Calculated properties

r2SCAN+rVV10 gives Ti4Co3Ni [Amm2] a computed bandgap energy of 0.00 eV. PBEsol predicts that the (100) face of monoclinic SrSeO<sub>3</sub> (strontium selenite) [P2<sub>1</sub>/m, #11] (film thickness 16.9 Å) has a computed bandgap energy of 3.73 eV. HSE06 predicts that a (100) film of ScZrIn (about 8 Å thick) has a computed bandgap energy of 0.00 eV. AM05 predicts that the (110) face of orthorhombic InPd<sub>2</sub>RhSn<sub>2</sub>Y<sub>3</sub> [Amm2, #38] (film thickness 5.3 Å) has a computed bandgap energy of 0.00 eV. LDA predicts that tetragonal CuMoTi<sub>2</sub> [P4/mmm, #123] has a computed bandgap energy of 0.00 eV. vdW-DF-cx gives the (100) face of monoclinic As<sub>2</sub>Ga<sub>3</sub>P [C2, #5] (film thickness 17.8 Å) a computed bandgap energy of 0.96 eV. HSE06 gives LaPd7As2 [I4/mmm] a computed bandgap energy of 0.00 eV. DSH predicts that hexagonal GaO<sub>3</sub>Sc [P6<sub>3</sub>cm, #185] has a computed bandgap energy of 6.02 eV. HSE06 gives the (110) face of tetragonal GaRh<sub>2</sub>V [P4/mmm, #123] (film thickness 7.9 Å) a computed bandgap energy of 0.00 eV. HSE06 gives the (001) face of tetragonal Ag<sub>8</sub>Sn [I4/mmm, #139] (film thickness 8.1 Å) a computed bandgap energy of 0.00 eV. HSE06 gives cubic Fe<sub>7</sub>InN<sub>2</sub> [Fm-3m, #225] a computed bandgap energy of 0.00 eV. PBEsol gives the (11-20) surface of Hf3ZrCN2 [R3m] (8.0 Å film) a computed bandgap energy of 0.00 eV. r2SCAN gives the (100) face of orthorhombic Al<sub>2</sub>B<sub>2</sub>Mn<sub>3</sub> [Cmmm, #65] (film thickness 5.7 Å) a computed bandgap energy of 0.00 eV. r2SCAN+SOC gives the (101) face of tetragonal MoRh<sub>3</sub>Zn<sub>2</sub> [P4/mmm, #123] (film thickness 10.9 Å) a computed bandgap energy of 0.00 eV. HSE12+SOC predicts that a (010) slab of As<sub>4</sub>Au<sub>2</sub>La<sub>3</sub> (slab thickness of about 8 Å, indexed in the ordered cell, As atoms nearest the surface replaced with P) has a computed bandgap energy of 0.00 eV. PBEsol gives a (0001) slab of Cu<sub>2</sub>Sn<sub>3</sub> (t ≈ 8 Å, outermost Cu atoms replaced with Au) a computed bandgap energy of 0.00 eV.